Simulation summary

lone lead (Pb) atom on free-standing monolayer h-BN with a six-atom vacancy cluster forming one ring, at the relaxed adatom position / r²SCAN+rVV10 (remark: this method missed its lab check) / distance from the sheet's mid-plane 0.35 Å
reaction Cu(hfac)(vtms)* + H* → Cu(vtms)* + Hhfac* on Al/Cu-terminated θ-CuAl2(101), Hhfac: hexafluoroacetylacetone (enol), hfac: hexafluoroacetylacetonate, vtms: vinyltrimethylsilane, SiC5H12 / RPBE//rev-vdW-DF2 (remark: only an estimate, as no saddle converged) / activation barrier from the separately adsorbed reactants 1.02 eV
cadmium telluride, v_Cd-P_Te associate, charge -2, C3v symmetry, local vibrational mode: the highest of 2, 2-fold degenerate / PBEsol at r²SCAN's lattice / harmonic wavenumber (64-site cell, one k-point) 295 cm-1
gas-phase dissociation GaMe3(py)⁻ → GaMe2(py) + CH3⁻, py: pyridine / ωB97M-V//ωB97X-D3(BJ) (remark: not checked against measurements) / dissociation energy at 0 K 3.60 eV
bare Al(111), C atom (bonded to H, 2 C and Co; one of 2 alike) of intact adsorbed CoCp(CO)2, coverage 0.91 per nm² / r²SCAN on r²SCAN+rVV10 geometries (remark: partly dissociated, with a bond stretched by over 18%) / Bader charge of C (ground state) -0.19 e / Bader charge of C (with the core hole, counting its charge) -1.21 e / adsorbate's gain of Bader electrons with the core hole (which overstates the charge transfer) 0.72
α-alumina (R-3c, rhombohedral), Co_i center, charge 0, spin 1/2, about C1 symmetry, nucleus: O with 4 Al at 1.84 to 1.94 Å, 2.53 Å from the atom with the most spin / HSE06 (remark: this charge is never the stable one) / isotropic ¹⁷O hyperfine coupling a 45.8 MHz / axial ¹⁷O hyperfine coupling b (A∥ = a + 2b) 3.33 MHz / quadrupole coupling eQVzz/h of ¹⁷O 2.89 MHz / field-gradient asymmetry η 0.68 / net spin on the atom (in its Voronoi cell) -0.031 electrons / net s spin on the atom (in its PAW sphere) -0.005 electrons
inverse spinel zinc orthostannate (P4122, tetragonal), Al_Sn center / r2SCAN / Bader charge of the Al atom (defect charge +1) 2.59 e / Bader charge of the Al atom (defect charge 0) 2.59 e / Bader charge of the Al atom (defect charge -1) 2.59 e
MgZnO2 (Pmc21) with Hf on 6.25% of the Zn sites (1.3×10²¹ cm⁻³), ordered alloy, periodic array of neutral dopants, at the undoped r2SCAN lattice, no spin-orbit coupling / TASK on r²SCAN geometries (remark: not checked against measurements) / shift of the valence band edge on doping (aligned at the host's cores) -0.066 eV / spectral weight kept by the valence band edge 82 % / share of the valence band edge on Hf 0.1 %